DFT (PBEsol) gives Sc2Ga3AlN6 (space group C2/m) an energy of formation of -1.0 eV per atom.

MACE-MPA-0 (machine-learned potential) predicts that orthorhombic Zn5S3Se2 (space group No. 44) has an energy of formation of -0.8 eV per atom.

DFT-LDA predicts that tetragonal Ti3SnC (space group No. 127) (remark: doubtful: it includes the strain energy of another functional's geometry) has an energy of formation of -0.7 eV per atom.

DFT-LDA gives tetragonal Hf5NbB4 (space group No. 83) (remark: doubtful: it includes the strain energy of another functional's geometry) an energy of formation of -0.5 eV per atom.

DFT (PBEsol) predicts that LiAg3Cd2Ge2Se6Te2 (space group P1) has an energy of formation of -0.3 eV per atom.

r2SCAN+D3(BJ) predicts that an ultrathin sheet of trigonal Li2RuBr6 (space group No. 162) (1-layer) has an energy of formation of -1.1 eV per atom.

DFT (PBEsol) gives tetragonal SrZnAsF (space group No. 129) an energy of formation of -1.9 eV per atom.

r2SCAN meta-GGA predicts that tetragonal Ti4In2C (space group No. 141) has an energy of formation of -0.5 eV per atom.